DFT results

We ran rev-vdW-DF2 on Cl adatom on Si-precovered (17.7 per nm²), Si-terminated Mo3Si(110) (supercell area of 1.35 nm²) (remark: the search may have missed a lower arrangement of the layer) and found that its shortest Cl-Si distance (adsorbate Cl, surface Si) is 2.12 Å.